Simulation summary

HSE run on V_O defect in amorphous In-Ga-Zn oxide, In/Ga/Zn = 1/4/1, Fermi level at the conduction band edge, relative to ½O2 (remark: a learned potential made the glass; not checked against measurements; some of its traps are shallow in r2SCAN, and may ionise in a larger cell) finished: standard deviation over sites of the formation energy (charge 0) = 0.37 eV
HISS run on V_O-2H complex in a-InZnO with In:Zn = 1:2, EF − E_CBM = 0, vs. ½O2 and ½H2 (remark: a learned potential made the glass; not checked against measurements) finished: standard deviation over sites of the formation energy (charge +2) = 0.31 eV, standard deviation over sites of the formation energy (charge 0) = 0.65 eV
HSE06 (relaxed in HSE06) run on oxygen interstitial (O_i) in amorphous InGaZnO4, Fermi level at the conduction band edge, relative to ½O2 (remark: a learned potential made the glass; not checked against measurements, and a related check on crystals missed) finished: standard deviation over sites of the formation energy (charge 0) = 0.20 eV, standard deviation over sites of the formation energy (charge -1) = 0.29 eV, standard deviation over sites of the formation energy (charge -2) = 0.31 eV
HISS run on V_O-2H complex in a-InGaO with In:Ga = 1:1, EF − E_CBM = 0, vs. ½O2 and ½H2 (remark: a learned potential made the glass; not checked against measurements) finished: standard deviation over sites of the formation energy (charge +2) = 0.38 eV, standard deviation over sites of the formation energy (charge 0) = 0.31 eV
HSE06 (relaxed in HSE06) run on oxygen vacancy in amorphous In–Zn–O (In:Zn = 1:3), Fermi level at the conduction band edge, relative to ½O2 (remark: a learned potential made the glass; not checked against measurements; some of its traps are shallow in r2SCAN, and may ionise in a larger cell) finished: standard deviation over sites of the formation energy (charge 0) = 0.34 eV
HSE run on interstitial H in amorphous In-Ga-Zn-O with an In:Ga:Zn atomic ratio of 2:1:1, Fermi level at the conduction band edge, relative to ½H2 (remark: a learned potential made the glass; not checked against measurements) finished: standard deviation over sites of the formation energy (charge +1) = 0.24 eV, standard deviation over sites of the formation energy (charge -1, counting only the hydride at -1) = 0.24 eV
HSE run on substitutional hydrogen on an oxygen site, H_O, in amorphous indium gallium zinc oxide (In:Ga:Zn = 3:1:1), EF − E_CBM = 0, vs. ½O2 and ½H2 (remark: a learned potential made the glass; not checked against measurements) finished: standard deviation over sites of the formation energy (charge +1) = 0.43 eV
r²SCAN run on interstitial H in amorphous In-Ga-Zn-O with an In:Ga:Zn atomic ratio of 5:1:3, Fermi level at the conduction band edge, relative to ½H2 (remark: a learned potential made the glass; not checked against measurements; some of its traps are shallow in r2SCAN, and may ionise in a larger cell) finished: standard deviation over sites of the formation energy (charge -1) = 0.33 eV
r²SCAN run on Cl_O in amorphous In-Ga-Zn-O (In:Ga:Zn = 1:1:2), EF − E_CBM = 0, vs. ½Cl2 and ½O2 (remark: a learned potential made the glass; not checked against measurements; some of its traps are shallow in r2SCAN, and may ionise in a larger cell) finished: standard deviation over sites of the formation energy (charge -1) = 1.09 eV
HSE run on an O vacancy in amorphous In-Ga-Zn oxide (In:Ga:Zn = 4:1:1), Fermi level at the conduction band minimum, against ½O2 (remark: a learned potential made the glass; not checked against measurements; some of its traps are shallow in r2SCAN, and may ionise in a larger cell) finished: standard deviation over sites of the formation energy (charge 0) = 0.28 eV
HSE run on substitutional nitrogen impurity (N_O) in an amorphous oxide of In and Ga in the atomic ratio 2:1, EF − E_CBM = 0, vs. ½N2 and ½O2 (remark: a learned potential made the glass; not checked against measurements, and a related check on crystals missed) finished: standard deviation over sites of the formation energy (charge +1) = 0.55 eV, standard deviation over sites of the formation energy (charge -1) = 0.24 eV
r²SCAN run on interstitial Cl in amorphous In-Ga-Zn-O with an In:Ga:Zn atomic ratio of 2:1:2, Fermi level at the conduction band edge, relative to ½Cl2 (remark: a learned potential made the glass; not checked against measurements) finished: standard deviation over sites of the formation energy (charge -1) = 0.49 eV
HSE run on hydrogen interstitial (H_i) in amorphous In2O3, Fermi level at the conduction band edge, relative to ½H2 (remark: a learned potential made the glass; not checked against measurements; some of its traps are shallow in r2SCAN, and may ionise in a larger cell) finished: standard deviation over sites of the formation energy (charge -1) = 0.50 eV
r²SCAN run on interstitial O in amorphous In-Ga-Zn-O with an In:Ga:Zn atomic ratio of 1:1:4, Fermi level at the conduction band edge, relative to ½O2 (remark: a learned potential made the glass; not checked against measurements, and a related check on crystals missed) finished: standard deviation over sites of the formation energy (charge 0) = 0.19 eV, standard deviation over sites of the formation energy (charge -2) = 0.40 eV
r²SCAN run on V_O defect in amorphous In-Ga-Zn oxide, In/Ga/Zn = 10/1/1, Fermi level at the conduction band edge, relative to ½O2 (remark: a learned potential made the glass; not checked against measurements) finished: standard deviation over sites of the formation energy (charge +2) = 0.62 eV
HISS run on N_O in amorphous In-Ga-Zn-O (In:Ga:Zn = 1:3:2), EF − E_CBM = 0, vs. ½N2 and ½O2 (remark: a learned potential made the glass; not checked against measurements, and a related check on crystals missed; a single hole may be bound too weakly) finished: standard deviation over sites of the formation energy (charge 0) = 0.30 eV